DFT results

## Hf2MoGa5 (I4/mmm), neutral N interstitial, 32-atom cell, from the pure elements
GGA-PBEsol results
E_f: 0.09 eV

## VRhSb (F-43m, cubic), neutral vacancy on the vanadium sublattice (v_V), 24-atom cell, from the pure elements
r2SCAN+rVV10 results
remark: doubtful
E_f: 0.47 eV

## Ac4CoCl5 (C2/m, monoclinic), neutral vacancy on the Ac sublattice (VAc) (6-fold site), 30-atom cell, from the pure elements
GGA-PBEsol results
E_f: 2.97 eV

## RuRh7 (Fm-3m, cubic), neutral O interstitial defect (O_i), 32-atom cell, Rh-rich
LDA results
remark: doubtful: it includes the strain energy of another functional's geometry
E_f: -0.11 eV

## SrYPb6 (Fm-3m), neutral Sr-on-Pb antisite, 32-atom cell, from the pure elements
r²SCAN results
E_f: -0.34 eV

## YAgS2 (Pnma, orthorhombic), neutral Y self-interstitial (Y_i), 32-atom cell, from the pure elements
OFR2 results
remark: doubtful: it includes the strain energy of another functional's geometry
E_f: -0.46 eV

## Sr2Zn4GaSn3 (P-4m2, tetragonal), neutral B interstitial defect (B_i), 30-atom cell, from the pure elements
TM results
remark: doubtful: it includes the strain energy of another functional's geometry
E_f: 2.54 eV

## fluorite uranous oxide, neutral Cu interstitial defect (Cu_i), 24-atom cell, O-rich
GGA-PBEsol results
E_f: 3.98 eV